Computed values

Calculations on GaAl4As2P3 (P1) with SevenNet-l3i5+D3(BJ) (machine-learned potential) yield a formation enthalpy of -0.50 eV atom⁻¹.